MGGAC gives ScInN2 (space group P2/m) (remark: doubtful) an orientationally averaged effective hole mass (harmonic average) of 0.654 m_0.